{"compound": "tetragonal Cs2RbSn2Br7", "space_group": "I4/mmm, no. 139", "method": "DFT (r2SCAN)", "band gap Eg neglecting spin-orbit coupling (r2SCAN) [eV]": 1.07}
{"compound": "triclinic C20H17F5N2O2", "space_group": "P1, no. 1", "method": "DFT (r2SCAN)", "band gap Eg neglecting spin-orbit coupling (r2SCAN) [eV]": 4.21}
{"compound": "rhombohedral Y3Ag4AsS8", "space_group": "R-3m, no. 166", "method": "DFT (r2SCAN)", "band gap Eg neglecting spin-orbit coupling (r2SCAN) [eV]": 0.81}
{"compound": "orthorhombic Ba2Nb2TeO10", "space_group": "Pbca, no. 61", "method": "DFT (r2SCAN)", "band gap Eg neglecting spin-orbit coupling (r2SCAN) [eV]": 3.88}